compound & symmetry & system & theory & remark & surface energy [J/m2] \\
\hline
Fe$_6$VW (10$\bar{1}$1) & #187 & - & r2SCAN meta-GGA & - & 2.56 \\
B$_2$Fe$_3$Gd (11$\bar{2}$0) & #191 & - & r2SCAN meta-GGA & perhaps lowered by a distortion & 1.83 \\
C$_3$MoTi$_2$ (203) & #62 & - & r2SCAN meta-GGA & - & 1.56 \\
CdN$_2$Si (010) & #33 & - & r2SCAN meta-GGA & - & 1.91 \\
wurtzite HgSe & P63mc & (10-12) surface & r2SCAN meta-GGA & - & 0.23 \\
CoHfNi$_4$ (311) & #216 & - & r2SCAN meta-GGA & - & 2.44 \\
Li2Mn2GeO5 & Pnma & (100) surface & r2SCAN meta-GGA & - & 0.31 \\
WRe2C2 & P63/mmc & (10-13) surface & r2SCAN meta-GGA & - & 3.83 \\
Na2SnO3 & C2/c & (13-3) surface & r2SCAN meta-GGA & - & 0.81 \\
Hf$_8$N$_7$ (20$\bar{2}$1) & #164 & - & r2SCAN meta-GGA & - & 1.94 \\
manganous thiocyanate (110) & #12 & - & r2SCAN+rVV10 & - & 0.24 \\
ordered Be$_2$GaGe$_{1.5}$Si$_{0.5}$N$_5$ (102) & #4 & - & r2SCAN meta-GGA & may be polar & 1.87 \\